When Ag at the Σ27 (115)[1-10] symmetric tilt grain boundary in fcc Cu (1.0 solute atoms per nm²) is calculated with DFT-r2SCAN (remark: this method missed its lab check; may depend on the cell's size), the segregation energy at the most stable site, relative to the most stable site in bulk Cu (negative = bound) is -0.49 eV.